Computed values

According to DFT-PBE, K5AgSe3 (#189) (remark: doubtful: it includes the strain energy of another functional's geometry) has a formation energy per atom of -0.9 eV atom⁻¹.

At the PET-OMat-S (machine-learned potential) level, PtPd2NiSi4 (#6) (remark: without LO-TO splitting) shows a highest-frequency Γ mode without LO–TO splitting of 404 cm^-1.

At the DFT-PBE level, monoclinic HfO2 shows an effective mass of electrons of 1.35 m₀.

At the DFT-r2SCAN level, ordered Hf0.5Zr0.5S2 (#11) shows a theoretical minimum direct energy gap of 1.475 eV.